Compound  Case  Theory  Remark  Result
iodine transfer from cyclo[C(CH3)(SiI)CHCHCHCH]* to the Si-terminated ZrSi2(021) surface (axes c < a < b), giving cyclo[C(CH3)(Si)CHCHCHCH]* + I*  -  rev-vdW-DF2  this method missed its lab check  activation barrier from the adsorbed reactant 0.22 eV
surface reaction SiHCl3* → SiHCl2* + Cl* on the (111) face of NiSi with mixed Ni–Si termination and 1.9 preadsorbed OCH(CH3)CH2N(CH3)2 per nm²  1.54 nm² cell, dmap: 1-dimethylamino-2-propoxide  optB88-vdW//rev-vdW-DF2  the same calculation in rev-vdW-DF2 missed its lab check on clean surfaces' barriers; the layer has a lower arrangement that the search missed; the saddle is mainly another motion than the bond's breaking  activation barrier from the adsorbed reactant 0.39 eV; reverse activation barrier from the separately adsorbed products 2.03 eV